crystal	theory	remark	result
gas-phase dissociative electron attachment e⁻ + SiMe2Cl2 → SiMe2Cl + Cl⁻	r2SCAN-D4//ωB97X-D3(BJ)	not checked against measurements	reaction threshold energy from thermochemistry at 0 K 1.25 eV
W(110) with one W atom 2.2 Å below the surface replaced by Mo	r2SCAN+rVV10 on rescaled rev-vdW-DF2 geometries	the same calculation in rev-vdW-DF2 missed its lab check on pure metals	reaction energy ΔE for host + Mo(s) → Mo-substituted host + W(s) -0.04 eV; solute segregation energy (zero at the corresponding site 4.4 Å deep, negative where this site is more stable) -0.01 eV